substitutional nitrogen impurity (N_O) in amorphous InGaZnO4 prepared by melt quenching at 270 K/ps, O site originally coordinated by two Ga (1.87, 1.92 Å), In (2.18 Å) and Zn (2.22 Å), E_F at the CBM, referenced to ½N2 and ½O2; r²SCAN (remark: a learned potential made the glass; not checked against measurements, and a related check on crystals missed; one site in one model; may include the glass's own relaxation); energy required to form the defect in charge state +1 5.06 eV